Computed values

PBE+D3(BJ) predicts that Hf2ZrS6 [P-3m1] has a lattice parameter a of 3.614 Å and a cell parameter along the c axis of 17.21 Å.